Simulation summary

With HSE06 ΔSCF, we obtain for a Si atom (bonded to 1 H at 1.50 Å, 1 N at 1.75 Å and 2 Si at 2.33 to 2.35 Å; bonded to the added H; 1.3 Å into the Si from the interface) at a regular Si-Si bond with added H (charge -1; 1.2 Å into the Si from the interface) in a stack of SiO$_2$/Si(001) structure after nitridation (remark: atoms' shifts narrowly missed their lab check; one small model of the interface; atoms move off their sites; the frozen core made Si's shifts 12% too large in test molecules) a core-level Si 2p binding-energy shift (relative to the mean line inside the Si without the defect) of 0.35 eV.